barium metasilicate [P-1] by r2SCAN -> G-modulus 25 GPa, Young's modulus (Y) 66 GPa
V2Ti [I4/mmm] by r2SCAN -> G-modulus 52 GPa, Young's modulus (Y) 136 GPa
Ni2Lu7Te2 [Imm2] by r²SCAN+rVV10 -> G-modulus 38 GPa, Young's modulus (Y) 97 GPa
sulvanite copper niobium sulfide [P-43m] by r2SCAN -> G-modulus 28 GPa, Young's modulus (Y) 68 GPa
beta-Zn2BaAs2 [I4/mmm] by r²SCAN+rVV10 -> G-modulus 30 GPa, Young's modulus (Y) 76 GPa
PbAl4O7 [C2/c] by r2SCAN -> G-modulus 45 GPa, Young's modulus (Y) 119 GPa
PaLuSr2O6 [P2_1/c] by r2SCAN -> G-modulus 65 GPa, Young's modulus (Y) 168 GPa
La5NaTe8 [I-4] by r2SCAN -> G-modulus 24 GPa, Young's modulus (Y) 62 GPa